Computed values

Formula & Case & Method & Remark & min. E$_{seg}$, E(most stable segregation site) − E(most stable site in bulk W) [eV] \\
\hline
Cu at the (310)[001] Σ5 STGB of bcc W & solute coverage 1.26 atoms/nm² & DFT (PBEsol) & the same calculation in r2SCAN missed its lab check & -0.71 \\